We ran DFT (LDA) on Cs2PdF6 [P-3m1] (at 5 GPa) and found that its calculated bandgap is 2.07 eV.
We ran DFT (PBEsol) on CsCl-type PdAl (-1.2% (001) biaxial strain) and found that its density of states within about 0.2 eV of the Fermi energy is 0.316 states/eV per atom and its avg. Fermi velocity v<sub>F</sub> is 10.41 10⁵ m/s.
We ran DFT (r2SCAN) on La<sub>2</sub>O<sub>2</sub>Te [I4/mmm, #139] and found that its calculated bandgap is 2.47 eV.
We ran hybrid DFT (HSE06) on LiAg<sub>3</sub>O<sub>2</sub> [Pn-3m, #224] and found that its density of states within about 0.4 eV of the Fermi energy is 0.346 states/eV per atom.